Computed values

Compound & Case & Functional & Remark & Quadrupole coupling C_Q of ¹⁷O [MHz] & Field-gradient asymmetry η \\
\hline
amorphous InGaZnO4 of low density (4.75 g/cm³) & O atom (bonded to 2 Ga and 1 Zn; 3.10 Å from the defect) at interstitial H (charge -1; as a hydroxyl; nearest metals Ga at 2.4 Å, Zn at 2.6 Å, In at 2.6 Å, Ga at 3.0 Å and Ga at 3.1 Å) & DFT (r2SCAN) & such values missed their lab check; a learned potential made the glass; metals trap two of the electrons, and in HSE06 such forms are almost never as stable as charge +1; includes a lasting rearrangement of the glass; the sign means little, as η is near 1 & -5.09 & 0.91 \\